compound	symmetry	case	functional	remark	result
extra Ni atom in H-free amorphous silicon oxycarbide with 9% C	-	q = -1, midgap Fermi level, mean over the most stable site in each supercell	PBEsol on r²SCAN geometries	not checked against measurements; the glass is a bond-switching model	solution energy (against bulk Ni) 3.44 eV; solution energy (against a free Ni atom) -2.02 eV
wurtzite-structure CaO with 1 of its Ca atoms replaced by Zn, 16 formula units per cell	-	vanishing stress tensor	LDA	not checked against measurements; the wurtzite cell's phonons weren't tested	energy relative to the rock-salt phase 198.1 meV per formula unit
the gas-phase dissociative ionization e⁻ + Zr(OMe)4(SMe2) → Zr(OMe)3(SMe2)⁺ + OCH3 + 2 e⁻	-	-	B2GP-PLYP-D3(BJ)//ωB97X-D3(BJ)	not checked against measurements	thermochemical threshold energy at 0 K 9.12 eV
anatase TiO$_{2}$(001) fluorinated with 4.7 terminal F nm⁻², plus 0.8 HF nm⁻² adsorbed	-	cell area 1.28 nm²	HSE06//r²SCAN+rVV10	a rebuilt layer, which a real surface needn't reach	shift of the vacuum level from the unmodified surface (against the potential deep in the slab) -0.20 eV
aqueous protolysis reaction [Ru(C$_{2}$H$_{8}$N$_{2}$)$_{2}$(H$_{2}$O)$_{2}$]³⁺ ⇄ [Ru(C$_{2}$H$_{8}$N$_{2}$)$_{2}$(OH)(H$_{2}$O)]²⁺ + H⁺	-	ligand, in any protonation state: ethylenediamine	ωB97M-V/SMD//B3LYP-D4 with no outer waters and a literature proton hydration energy	this method missed its lab check; the method's mean absolute error on like measurements is 4.1 log units	pKa at 25 °C -2.4; standard Gibbs energy of reaction at 25 °C -13.8 kJ/mol
amorphous InGaO_x (In/Ga = 1/1)	-	In atom (neighbours O at 2.06, 2.10, 2.16 and 2.21 Å; H at 1.80 Å; nearest metal Ga at 3.14 Å; 1.8 Å from the defect) at an O vacancy holding two H (charge 0; as two H on metals; the missing O was bonded to 3 In and 1 Ga; nearest metals In at 1.9 Å, In at 2.1 Å, Ga at 2.4 Å, In at 2.5 Å and In at 3.9 Å)	r2SCAN	not checked against measurements; a learned potential made the glass; with the core hole its sign may differ	initial-state In 1s binding-energy shift (relative to its element's mean in the defect-free film) 0.01 eV; initial-state In 1s binding-energy shift (relative to the same atom without the defect) -0.17 eV
Ge dangling bond with mixed back-bonding (two Si, one Ge) near SiO$_{2}$-covered relaxed Si$_{0.25}$Ge$_{0.75}$(001)	-	0.9 Å into the Si0.25Ge0.75 from interface 1, total charge +1, reaction: Ge-H → bare Ge + H in a nearby bond	r2SCAN	one path at one site in one model; an end point may not be fully relaxed; the products have a lower arrangement; the same calculation in HSE06 missed its lab check	energy of the final state relative to the neutral passivated site alone and a hole at the valence edge of Si0.25Ge0.75 2.30 eV
AlMo$_{3}$	Pm$\bar{3}$n, cubic	Ru diffusing by the vacancy mechanism, substitutional on the Mo site, paired with V_Mo	r2SCAN	this method missed its lab check; an upper bound	activation energy of diffusion at a fixed vacancy concentration 3.05 eV
a-TiSi$_{2}$O$_{6}$	-	one NH3 molecule, at one cell's bottleneck, in a ring of 1 Ti, 5 Si and 6 O atoms, centred 1.66 Å from the nearest atom of the undisturbed glass, closest contact H to O 1.76 Å, at the transition state	r²SCAN+rVV10	a learned potential made the glass; one of the path's saddles is unconfirmed, so the barrier may be too low; a lower path may be missing	harmonic wavenumber of the guest with the glass held still (highest mode) 3560 cm-1; harmonic wavenumber of the guest with the glass held still (2nd highest mode) 3500 cm-1; harmonic wavenumber of the guest with the glass held still (3rd highest mode) 3400 cm-1; harmonic wavenumber of the guest with the glass held still (4th highest mode) 1650 cm-1; harmonic wavenumber of the guest with the glass held still (5th highest mode) 1620 cm-1; harmonic wavenumber of the guest with the glass held still (6th highest mode) 1220 cm-1
OH-terminated α-Al$_{2}$O$_{3}$(0001) with 15.3 bridging OH nm⁻²	-	band of the Al-O stretch of OH bonded to two Al (mixed with the bend of OH bonded to two Al; one mode per cell) at the reacting site after the step O-H* + SiPh(OMe)3 → O-SiPh(OMe)2* + MeOH, simulation cell of 1.4 nm²	r²SCAN+rVV10	the product may have lower forms; less sure, as it couples to atoms that were held	share of the named motion in the band 64 %
clean Ni(111)	-	ordered monolayer of the carboxylic acid C13H10O2 (R-COOH → RCOO* + ½ H2, R = biphenyl-4-yl), coverage 3.85 molecules nm⁻², 2 per surface cell	rev-vdW-DF2	not checked against measurements; uncertain by about 0.2 μB	change in the ferromagnetic slab's spin moment on coating 0.1 μB per molecule
N in-diffusion at the Al-terminated (110) surface of γ-TiAl	-	indices of the four-atom cell, 1.5 N atoms/nm², from its most stable site up to 2.15 Å deep to that 2.15 to 5 Å deep	rev-vdW-DF2 + harmonic transition-state theory	not checked against measurements	log10 of the rate constant in s⁻¹ (200 °C) -12.8; log10 of the rate constant in s⁻¹ (300 °C) -8.3; log10 of the rate constant in s⁻¹ (400 °C) -5.1
AlCTi$_{2}$	P6$_{3}$/mmc, hexagonal	P interstitial defect, energetically preferred site, P with 3 Al and 6 Ti neighbors, referenced to P2 gas	RPBE on rescaled r²SCAN geometries	not checked against measurements	solution energy (without zero-point energy) -0.89 eV; solution energy (with zero-point energy from r2SCAN) -0.86 eV
splitting of surface-bound HI into hydrogen and iodine adatoms on the (0001) face of ruthenium already carrying 6.9 CH$_{3}$ per square nanometer	-	A = 1.02 nm²	harmonic transition-state theory on RPBE//rev-vdW-DF2	the saddle has no imaginary mode on a rigid slab; the saddle is mainly another motion than the bond's breaking	log10 of the forward rate constant in s⁻¹ (200 °C) 3.6; log10 of the forward rate constant in s⁻¹ (300 °C) 4.9; log10 of the forward rate constant in s⁻¹ (400 °C) 5.9; log10 of the backward rate constant in s⁻¹ (300 °C, per site at unit coverages) -6.5
non-crystalline In–Ga–Zn oxide with [In]:[Ga]:[Zn] = 5:1:3	-	O atom (bonded to 3 In; 2.87 Å from the defect) at an O vacancy holding one H (charge +1; as H on metal; the missing O was bonded to 2 In and 2 Zn; nearest metals In at 1.9 Å, Zn at 2.0 Å, Zn at 2.4 Å, In at 2.6 Å and Ga at 3.5 Å)	HSE06 on r²SCAN geometries	such values missed their lab check; a learned potential made the glass	quadrupole coupling C_Q of ¹⁷O 5.28 MHz
c-BN	-	Ti incorporated on the B sublattice, charge -1, spin 1, about Td symmetry, nucleus: Ti with 4 N at 1.89 Å, part of the defect and with the most spin	DD-PBE0 on HSE06 geometries	transition-metal guests' couplings missed their lab check; much of the isotropic part may be the PAW potential's error; the orbital term is left out, and may be large	isotropic ⁴⁷Ti hyperfine coupling a 30.5 MHz